Task: estimate the r²SCAN result for interstitially incorporated Ni in amorphous HfAl₂O₅ (in the +3 charge state, mean over the most stable site of each cell) (remark: a learned potential made the glass).
Answer: Q_B(Ni) 1.38 e and total magnetic moment 1 μ_B

Q: What does r²SCAN give for the C-H pair (C_As–Hᵢ) in cubic boron arsenide (space group F4̄3m) (charge -1, C3v symmetry, local vibrational mode: the 6th highest of 7 found about its light atoms, in a phonon gap) (remark: further local modes may be missing)?
A: The fractional contribution of the defect's carbon atom to the kinetic energy of the mode is 0.70, the fractional contribution to the mode kinetic energy from a B neighbour 1.21 Å away from the H of the defect is 0.06, the fraction of the mode's kinetic energy on a B atom 1.64 Å from the defect's C atom (largest fraction among 3 such atoms) is 0.03, the kinetic energy fraction of the mode localized on the 2nd largest contributor of the 3 B neighbors at 1.64 Å from the defect C is 0.03, the fraction of the mode's kinetic energy on a B atom 1.64 Å from the defect's C atom (3rd largest fraction among 3 such atoms) is 0.03 and the angle of the mode eigenvector to a ⟨111⟩ axis at the defect's carbon atom is 1 °.